Simulation summary

crystal; case; functional; O-H distance in the transition state (breaking bond) [Å]; magnitude of the transition state's imaginary frequency (rigid slab) [cm-1]; net Bader charge on the adsorbate in the transition state [e]; zero-point correction to the forward barrier [eV]
conversion of adsorbed CH3CH(CH3)OH to adsorbed CH3CH(CH3)O plus adsorbed hydrogen on Ir(111) covered beforehand by 1.9 hfac per nm²; 1.61 nm² cell, hfac: hexafluoroacetylacetonate; rev-vdW-DF2; 1.49; 881; -0.10; -0.23
CH3CH2OH* → CH3CH2O* + H* over Mo(110) carrying 1.1 PhMe/nm²; 1.75 nm² cell; rev-vdW-DF2; 1.18; 1118; -0.39; -0.17